First-principles data

[HSE06] NbWAl [Imma, No. 74] (remark: doubtful: it includes the strain energy of another functional's geometry): formation energy = -0.1 eV/atom
[r2SCAN] GaB2NSb2 [P3m1, No. 156]: formation energy = 0.1 eV/atom
[SCAN+rVV10] Mg4LaAg [P4/mmm, No. 123]: formation energy = -0.1 eV/atom
[RPA@r2SCAN] nickel mononitride (NiN) [F-43m, No. 216]: formation energy = 0.6 eV/atom
[r2SCAN] Zr2TiAu [P4/mmm]: formation energy = -0.3 eV/atom
[r2SCAN] Hf2Mn3Ga [R-3m, No. 166]: formation energy = -0.1 eV/atom
[HSE06+D3(BJ)] Hf4ZrS9Te [P3m1]: formation energy = -1.8 eV/atom
[r2SCAN+rVV10] TiSi3C4 [Pmm2, No. 25]: formation energy = -0.3 eV/atom
[MACE-MPA-0+D3(BJ) (machine-learned potential)] NaAgCd4Ga2Se8 [Pm]: formation energy = -0.6 eV/atom
[SG4] VPd5Zn [P4/mmm, No. 123]: formation energy = -0.2 eV/atom
[TM] TiNb2CN2 [Cm, No. 8]: formation energy = -1.0 eV/atom
[r2SCAN+D3(BJ)-ATM] CsLiGeF6 [P312, No. 149]: formation energy = -3.0 eV/atom